Computed values

DFT (PBEsol) run on tetragonal B2Si2Ge2AsP (space group P-4, No. 81) finished: volume = 16.4 Å³/atom
hybrid DFT (HSE06) run on hexagonal Ga2VZr6 (space group P-62m, No. 189), (10-10) surface, d_slab = 13.0 Å finished: work function = 3.57 eV
DFT (PBEsol) run on tetragonal Ag2Cs3Cl3Br2 (space group I4/mmm, No. 139) finished: hole mass (harmonic mean over directions) = 0.895 m_e
r²SCAN+rVV10 run on tetragonal MnSrSi (space group P4/nmm, No. 129) finished: density of states within about 0.4 eV of the Fermi level = 0.613 states/eV per atom, spin polarisation near the Fermi level = -19.81 %, largest spin moment on one atom = 2.699 μB
DFT (LDA) run on rhombohedral PtK4P2 (space group R-3m, No. 166), neutral vacancy on the P sublattice (V_{P}), supercell size: 28 atoms, reference: pure elements (remark: doubtful: it includes the strain energy of another functional's geometry) finished: formation energy = 2.16 eV
PET-OMat-S (machine-learned potential) run on Ag4ZnIn2 (space group C2/m) finished: formation energy = -0.01 eV/atom
BEEF-vdW run on trigonal Mo2ZnMgN4 (space group P-3m1, No. 164), neutral vacancy on the N sublattice (V_{N}) (next to 3 Mg and 3 Mo), calculated in a cell of 32 atoms finished: calculated gap between filled and empty levels = 0.000 eV
PBEsol+D3 run on trigonal Ga3In3N5As (space group P3m1, No. 156) finished: calculated gap between filled and empty levels = 0.000 eV
rev-vdW-DF2 run on trigonal Sn2ZrHfSe8 (space group P-3m1, No. 164), I at the Se position (I_{Se}) (site 2 of 4), substituted fraction x = 1/24 (remark: doubtful) finished: substitution energy = -0.15 eV
DFT (PBEsol) run on monoclinic HfLi2K2Se4 (space group C2/m, No. 12) finished: lowest optical phonon at the zone centre (negative if imaginary) = 55.46 cm⁻¹
rVV10 run on rhombohedral neptunyl(VI) fluoride (space group R-3m, No. 166), freestanding sheet, 1 ML finished: mean distance to the nearest neighbour = 2.042 Å, height between the outermost atoms = 3.548 Å, lattice constant a = 4.235 Å
DFT (PBEsol) run on tetragonal Co5Mn (space group P4/mmm, No. 123), (110) surface, d_slab = 5.2 Å finished: magnetic moment = 2.09 μB/atom
HSE12s run on 2H-elemental silicon, (10-11) surface, 7.3 Å slab, dangling bonds saturated with H finished: ionization potential = 5.19 eV
hybrid DFT (HSE06) run on orthorhombic Ni6Pd3FeMn2 (space group Amm2, No. 38) finished: density of states within about 0.4 eV of the Fermi level = 0.246 states/eV per atom, spin polarisation near the Fermi level = -7.11 %, largest spin moment on one atom = 4.143 μB
r²SCAN+rVV10 run on rhombohedral ZrY2CaO6 (space group R3, No. 146), Cd at the Y position (Cd_{Y}) (site 2 of 2), substituted fraction x = 1/8 finished: substitution energy = 8.50 eV
DFT (PBEsol) run on delta-chromium metal, substitutional Co dopant (Co_{Cr}) (12-fold site), substituted fraction x = 1/32 finished: density of states within about 0.4 eV of the Fermi level = 0.888 states/eV per atom
DFT (PBEsol) run on monoclinic Ti3W2Hf3Si8 (space group Pm, No. 6), Ga at the Si position (Ga_{Si}) (site 8 of 8), substituted fraction x = 1/16 (remark: doubtful: the cells may differ in a second way, such as a distortion that only some of them made, so their differences needn't come from the stated change) finished: density of states within about 0.4 eV of the Fermi level = 0.467 states/eV per atom
DFT (r2SCAN) run on monoclinic InPdMg3 (space group C2/m, No. 12), (001) surface, d_slab = 8.7 Å finished: surface energy = 0.76 J/m2
HSE06+D3 run on monoclinic SnHf2SSe5 (space group Cm, No. 8), freestanding sheet, 1 ML finished: mean distance to the nearest neighbour = 2.614 Å, height between the outermost atoms = 3.160 Å, lattice constant a = 6.521 Å, lattice constant b = 11.23 Å
DFT (PBEsol) run on monoclinic Ru5Cr (space group Cm, No. 8) finished: elastic Debye temperature = 576.0 K
DFT (r2SCAN) run on tetragonal AlCuMg2 (space group P4mm, No. 99) finished: lattice constant a = 2.966 Å, lattice constant c = 7.834 Å, density = 3.352 g/cm³, mean distance to the nearest neighbour = 2.695 Å, shortest distance between two atoms = 2.537 Å
PET-OMAD-S (machine-learned potential) run on hexagonal W3TaS2Se6 (space group P-6m2, No. 187), neutral S-on-Se antisite (S_{Se}) (site 2 of 3), supercell size: 48 atoms, reference: pure elements (remark: doubtful: it includes the strain energy of another functional's geometry) finished: formation energy = -0.41 eV
mBEEF run on tetragonal Pd2ZrMg (space group P4/mmm, No. 123), (110) surface, d_slab = 6.8 Å finished: work function = 4.04 eV
DFT (PBEsol) run on monoclinic TeSe5 (space group C2, No. 5), neutral vacancy on the Te sublattice (V_{Te}), in the tellurium-rich limit, using a cell of 36 atoms finished: formation energy = 1.26 eV